NdHg(110)/Ca2Ga2O5(010) contact / r²SCAN+rVV10 with HSE06 band edges (remark: this method failed a lab check: a barrier's change between two metals on one substrate; 4f levels left out) / Φ_Bn: 0.343 eV / Φ_Bp: 3.66 eV
K2Te(111) on rhombohedral Al2O3(0001) / r²SCAN+rVV10 / work of separation: 0.789 J m⁻² / minimum interfacial distance: 2.59 Å / potential step due to the interface dipole: -1.47 eV
AuSn4(010) on hexagonal NbN(10-10) / r²SCAN+rVV10 / work of separation: 1.05 J m⁻² / minimum interfacial distance: 2.26 Å / contact potential difference: -1.22 eV
ZrN(100)/K2PtCl4(111) contact / r²SCAN+rVV10 with HSE06 band edges (remark: this method failed a lab check: a barrier's change between two metals on one substrate) / Φ_Bn: 0.517 eV / Φ_Bp: 2.55 eV